Calculations on GaAl3O6 [R32] with PBEsol+D3 (remark: doubtful: it includes the strain energy of another functional's geometry) yield a relative energy E_rel (reference: R3 ordering) of 8.474 meV atom⁻¹.